Within PBE+D3(BJ), the (11-20) surface plane of Cd3Hg2S3Se2 (space group R3m) (8.6 Å thick film) is found to have a conduction band minimum below the vacuum level of 4.36 eV.